DFT results

[RPBE on rescaled r²SCAN geometries] added fluorine atom in amorphous MoN, single structural model, most stable position, neighboring molybdenum atoms at 2.08, 2.22 and 2.40 Å, no zero-point correction (remark: not checked against measurements; a most stable site has a host atom moved to another place, and a lower one may have been missed; a learned potential made the glass): solution energy E_sol at the lowest-energy site (per atom, referenced to F2 gas) = -2.94 eV
[GGA-PBEsol] bare Ru(0001), band of the symmetric Mo-O stretch of O bonded to Mo and Ru (one mode per cell) at the reacting site after the step MoO2Cl2 → MoO2Cl* + Cl*, 1.0 nm² cell (remark: the product may have lower forms): average length of the bonds undergoing the stretching vibration = 1.782 Å
[HSE] N vacancy near the pseudomorphic Al0.25Ga0.75N/GaN(0001) interface, 1.6 Å into the GaN from interface 1 (Ga-face (0001) GaN against Al0.25Ga0.75N), site bonded to 4 Ga (remark: one site in one model; a metastable level; this method missed its lab check): vertical charge transition level above the GaN VBM (charge +3 → +2) = 1.45 eV, E_relax after vertical transition (+3 → +2) = 0.95 eV, vertical charge transition level above the GaN VBM (charge +2 → +3) = -0.33 eV, E_relax after vertical transition (+2 → +3) = 0.83 eV, ΔQ (+3/+2) = 3.9 amu^½ Å
[rev-vdW-DF2//r²SCAN+rVV10] 2×1-reconstructed clean Si(001), reaction SnCl2(g) → SnCl2* (addition to dangling bonds; the Sn atom bridges the two sites) at neighbouring atoms of two dimers in one row (bare Ge and bare Ge), surface supercell of 2.36 nm² (remark: not checked against measurements; one of the step's bonds has already formed): pre-reaction adsorption energy, negative when bound = -2.12 eV